CsPt5GaSb2 (space group P4/mmm) | r²SCAN+rVV10 | calculated density 11.96 g cm⁻³ | cohesive energy of the solid 4.97 eV per atom | total density of states (TDOS) at EF 0.23 per eV per atom
B33 ZrPt | r²SCAN | calculated density 12.42 g cm⁻³ | E_hull (compound itself excluded from the hull) -136 meV atom⁻¹ | cohesive energy of the solid 6.89 eV per atom | total density of states (TDOS) at EF 0.38 per eV per atom
PtS2 (space group P21/c) | r²SCAN+D4 | calculated density 7.27 g cm⁻³ | E_hull (compound itself excluded from the hull) 53 meV atom⁻¹; vs observed: PtS2 (P-3m1): density 7.66 g/cm³ (298 K)
Pd2Pt3Ga (space group Cm) | r²SCAN | calculated density 16.09 g cm⁻³ | E_hull (compound itself excluded from the hull) 16 meV atom⁻¹ | cohesive energy of the solid 5.00 eV per atom | total density of states (TDOS) at EF 0.82 per eV per atom
NbSiP (space group P4/nmm) | r²SCAN | calculated density 5.54 g cm⁻³ | E_hull (compound itself excluded from the hull) 16 meV atom⁻¹ | cohesive energy of the solid 5.55 eV per atom | total density of states (TDOS) at EF 0.23 per eV per atom
Ti(HPO3)2 (space group P-3m1) | r²SCAN+rVV10 | calculated density 2.77 g cm⁻³ | cohesive energy of the solid 5.25 eV per atom
Ba2PdAg (space group P21/m) | r²SCAN | calculated density 6.06 g cm⁻³ | cohesive energy of the solid 3.19 eV per atom | total density of states (TDOS) at EF 0.617 per eV per atom
LiMgH3 (space group R32) | r²SCAN | calculated density 1.20 g cm⁻³ | E_hull (compound itself excluded from the hull) 19 meV atom⁻¹ | cohesive energy of the solid 2.39 eV per atom
griceite (lithium fluoride) | r²SCAN | calculated density 2.71 g cm⁻³ | E_hull (compound itself excluded from the hull) -764 meV atom⁻¹ | cohesive energy of the solid 4.40 eV per atom; vs observed: density 2.6 g/cm³ (rock-salt), cohesive energy 4.42 eV per atom (NaCl type)
AcIr2B2 (space group I4/mmm) | r²SCAN | calculated density 12.72 g cm⁻³ | cohesive energy of the solid 6.74 eV per atom | total density of states (TDOS) at EF 0.30 per eV per atom
ordered Sc0.5Al0.5N (space group P63mc) | r²SCAN+rVV10 | calculated density 3.69 g cm⁻³ | E_hull (compound itself excluded from the hull) 218 meV atom⁻¹ | cohesive energy of the solid 6.14 eV per atom
LaIrAl (space group Pnma) | r²SCAN | calculated density 9.44 g cm⁻³ | E_hull (compound itself excluded from the hull) -13 meV atom⁻¹ | cohesive energy of the solid 5.77 eV per atom | total density of states (TDOS) at EF 0.57 per eV per atom
PtGe2 (space group Pnnm) | r²SCAN+rVV10 | calculated density 10.76 g cm⁻³ | E_hull (compound itself excluded from the hull) 10 meV atom⁻¹ | cohesive energy of the solid 5.08 eV per atom | total density of states (TDOS) at EF 0.33 per eV per atom
CdBeF4 (space group I41/amd) | r²SCAN | calculated density 4.64 g cm⁻³ | E_hull (compound itself excluded from the hull) -3 meV atom⁻¹ | cohesive energy of the solid 4.37 eV per atom
CaCu5-type YCu5 | r²SCAN | calculated density 7.74 g cm⁻³ | E_hull (compound itself excluded from the hull) -34 meV atom⁻¹ | cohesive energy of the solid 4.13 eV per atom | total density of states (TDOS) at EF 0.47 per eV per atom
Na2GeTeO6 (space group R3) | r²SCAN | calculated density 4.74 g cm⁻³ | E_hull (compound itself excluded from the hull) -44 meV atom⁻¹ | cohesive energy of the solid 4.22 eV per atom
Sm2Mo2C3 (space group C2/m) | r²SCAN | calculated density 8.07 g cm⁻³ | E_hull (compound itself excluded from the hull) -45 meV atom⁻¹ | total density of states (TDOS) at EF 0.23 per eV per atom
YAgS2 (space group P1) | r²SCAN | calculated density 4.90 g cm⁻³ | E_hull (compound itself excluded from the hull) 22 meV atom⁻¹ | cohesive energy of the solid 4.77 eV per atom
K2SrTa2O7 (space group I4/mmm) | r²SCAN | calculated density 6.16 g cm⁻³ | E_hull (compound itself excluded from the hull) -44 meV atom⁻¹ | cohesive energy of the solid 6.26 eV per atom
MnP-type iron monoarsenide (space group Pnma) | r²SCAN | calculated density 7.75 g cm⁻³ | E_hull (compound itself excluded from the hull) 0 meV atom⁻¹ | cohesive energy of the solid 3.87 eV per atom | total density of states (TDOS) at EF 0.07 per eV per atom; vs observed: density 7.85 g/cm³ (300 K)
ordered TmNi2In0.5Ga0.5 (space group Pmm2) | PBEsol | calculated density 9.82 g cm⁻³ | total density of states (TDOS) at EF 0.57 per eV per atom
MgNiF6 (space group R-3) | r²SCAN | calculated density 3.73 g cm⁻³ | E_hull (compound itself excluded from the hull) -83 meV atom⁻¹ | cohesive energy of the solid 3.96 eV per atom
Li3AgRe4O8F16 (space group Pmm2) | r²SCAN+rVV10 | calculated density 5.24 g cm⁻³ | E_hull (compound itself excluded from the hull) 23 meV atom⁻¹ | cohesive energy of the solid 4.66 eV per atom
RaCu (space group R-3m) | optB86b-vdW | calculated density 6.65 g cm⁻³ | total density of states (TDOS) at EF 0.44 per eV per atom